First-principles data

Calculations on Mn$_3$AlTe$_6$ [Pm] (at 1.5 GPa) with DFT (PBEsol) (remark: doubtful: the average over energy may be far from the value at the Fermi level itself, and can even change the other way) yield a DOS within ~0.2 eV of E$_F$ of 0.512 states/eV per atom.
Calculations on Tl$_4$Se$_5$Te [I4/m] with revTPSS yield a DOS within ~0.2 eV of E$_F$ of 0.539 states/eV per atom.